DFT-r2SCAN predicts that the (11-20) surface of CoPt2Ni4 in R3m (3.9 Å film) has a net spin moment of 0.95 Bohr magnetons per atom.
MACE-MPA-0 (machine-learned potential) gives Sr2Pd2Ga in C2/c a lowest optical phonon frequency at Γ (imaginary shown as negative) of 62.46 cm^-1.
DFT-PBEsol predicts that the (100) face of Co5Cu2 in Immm (4.9 Å thick film) (remark: doubtful) has a spin polarization P close to the Fermi level of -63.51 %.
DFT-PBEsol gives the (001) face of Sr2TaN3 in C2/c (6.2 Å thick film) a surface energy per unit area of 0.95 J/m^2.
DFT-r2SCAN gives the (100) face of La8AgGa2 in C2/m (18.1 Å thick film) a mean nearest-neighbour (NN) spacing of 3.148 angstrom, a slab thickness between the outermost nuclei of 16.09 angstrom and a minimum atomic pair distance r_min of 3.035 angstrom.
DFT-PBEsol gives Fe4CoPd2Ni in I4/mmm a calculated VBM–CBM gap of 0.00 eV.
rev-vdW-DF2 predicts that GaSeF in Pnnm has a heat of formation of -1.47 eV per atom.
DFT-HSE06 gives the (110) surface of ZrGeO4 in I41/amd (4.7 Å film) a VBM depth below vacuum of 8.85 eV.